| crystal | case | method | remark | result |
|---|---|---|---|---|
| sinoite (Si2N2O) | nitrogen-site carbon, spin state with total moment 0 μB for defect charge +1 and 1 μB for defect charge 0 | HISS + one-dimensional multiphonon theory with HSE06 coupling | such values missed their lab check badly, and real capture can be far faster | direct multiphonon hole capture cross-section at 300 K, charge state 0 3.1e-15 cm² |
| Mo grain-boundary diffusion in the (10-11)[1-210] symmetric tilt GB of HCP Ru | - | DFT-PBEsol | the same calculation in r2SCAN missed its lab check | sum of migration energy along [1-210] and any defect formation energy 4.12 eV; sum of migration energy along [10-1-2] and any defect formation energy 4.84 eV; change in diffusion activation energy from bulk to boundary (direction of lowest activation energy) -1.43 eV; activation energy in the easiest direction minus the bulk value, plus the segregation energy -1.68 eV |
| bare tetragonal SrTiO3(001), TiO2-ended | ordered monolayer of the alcohol C12H26O (R-OH → RO* + H*, R = dodecyl, H* on a surface anion), grafting density 3.3 molecules/nm², 1 per simulation cell | rev-vdW-DF2 | - | N_gauche in the tails 0 per cell; ⟨N_bonds⟩ (molecule–surface) 1 per molecule; O(molecule)–Ti(surface) bond length 1.82 Å |
| indium zinc oxide (amorphous, 1 In per 2 Zn) | O atom (bonded to 2 In and 2 Zn at 1.92 to 2.25 Å), defect-free quenched configuration #6 | LAK on r2SCAN geometries | such values missed their lab check; a learned potential made the glass; the sign means little, as η is near 1 | C_Q (e²qQ/h) of ¹⁷O 1.48 MHz |
| zinc-blende AlSb | copper interstitial, net charge +1 e | DFT-PBEsol | its small supercell probably lowers the symmetry; rough, as an atom is too loosely held to be harmonic | longitudinal force constant Φ_L(Cu–Al) for the 3 Al atoms nearest to Cu 1.6 eV/Å²; longitudinal force constant Φ_L(Cu–Sb) for the 3 Sb atoms nearest to Cu 3.0 eV/Å² |
| bimolecular gas-phase insertion step SiF2 + RhH(CO)4 → Rh(SiHF2)(CO)4 | - | PW6B95-D3(BJ)//ωB97X-D3(BJ) | the same calculation in ωB97M-V missed its lab check on activation energies | enthalpy of activation at 298 K (singlet pathway, from separated reactants) 75.8 kJ mol⁻¹ |
| surface reaction CH2C(O)CHC(O)O_ads → CHC(O)CHC(O)O_ads + H_ads on single-crystal Pt(111) | - | harmonic transition-state theory on RPBE//rev-vdW-DF2 | - | log₁₀ of the forward rate constant k_f (s⁻¹) at 200 °C 2.3; log₁₀ of the forward rate constant k_f (s⁻¹) at 300 °C 4.2; log₁₀ of the forward rate constant k_f (s⁻¹) at 400 °C 5.5; log10(k_rev/s⁻¹) at 300 °C, per site at unit coverages 6.8 |
| CH3 adsorbed on Rh(211) precovered with 1.7 (MeCp) per nm² | 1.78 nm² cell | RPBE//rev-vdW-DF2 | the same calculation in rev-vdW-DF2 missed its lab check on clean surfaces; the layer has a lower arrangement that the search missed; the clean surface's cell may differ in width | change in E_ads with respect to the pristine surface (positive = less strongly bound) -0.12 eV |